Cu23ZnAs7TeS32 [P-42m] by a learned potential, on a structure that the potential relaxed and DFT didn't → mean atomic volume of the structure optimised with a machine-learned potential and not with DFT 18.35 Å^3/atom, energy of formation ΔE_f from a machine-learned interatomic potential at the geometry optimized with that potential rather than DFT -0.274 eV atom⁻¹, MLP-predicted formation energy with respect to competing phases for a structure relaxed by the MLP only, without DFT 35 meV per atom
Co1 Ga1 Pt1 Ti1 [F4̄3m, cubic] by a learned potential, on a structure that the potential relaxed and DFT didn't → mean atomic volume of the structure optimised with a machine-learned potential and not with DFT 13.83 Å^3/atom, energy of formation ΔE_f from a machine-learned interatomic potential at the geometry optimized with that potential rather than DFT -0.659 eV atom⁻¹, MLP-predicted formation energy with respect to competing phases for a structure relaxed by the MLP only, without DFT 39 meV per atom
Co2 Hf1 Ni1 [P4/mmm, tetragonal] by a learned potential, on a structure that the potential relaxed and DFT didn't → mean atomic volume of the structure optimised with a machine-learned potential and not with DFT 12.78 Å^3/atom, energy of formation ΔE_f from a machine-learned interatomic potential at the geometry optimized with that potential rather than DFT -0.283 eV atom⁻¹, MLP-predicted formation energy with respect to competing phases for a structure relaxed by the MLP only, without DFT 77 meV per atom
KAu3Ga4 [P4/mmm] by a learned potential, on a structure that the potential relaxed and DFT didn't → mean atomic volume of the structure optimised with a machine-learned potential and not with DFT 20.60 Å^3/atom, energy of formation ΔE_f from a machine-learned interatomic potential at the geometry optimized with that potential rather than DFT -0.221 eV atom⁻¹, MLP-predicted formation energy with respect to competing phases for a structure relaxed by the MLP only, without DFT 43 meV per atom